Simulation summary

Formula & Symmetry & Case & Theory & Work of adhesion to Pt(111) by r2SCAN+rVV10 [J/m²] & Wetting ratio with Pt(111) by r2SCAN+rVV10 & Energy of the interface with Pt(111) by r2SCAN+rVV10 [J/m²] \\
\hline
Zr₉O₁₀ & C2, monoclinic & partner: Pt(111) & r2SCAN+rVV10 & 3.72 & 0.88 & 0.33 \\